Computed values

Pt4CuGa(100) (space group C2/m), 22.0 Å slab; vdW-DF2 (remark: doubtful: it includes the strain energy of another functional's geometry); specific surface energy 1.2 J/m2